Simulation summary

| Compound | System | Theory | Remark | Lower end of the Si–Si bond-length range [Å] | Longest Si–Si bond [Å] | d(Si–Si) to the adsorbate [Å] |
|---|---|---|---|---|---|---|
| bare Si(100), with buckled dimers (p(2×2)) | surface Si atom (bonded to 3 Si, and to Si of the adsorbate; 0.4 Å below the adsorbate-free surface's top heavy atom; one of 2 alike) beside intact adsorbed SiCl2, coverage 0.85 per nm² | r²SCAN+rVV10 | at best metastable, as a reacted form is lower | 2.36 | 2.46 | 2.32 |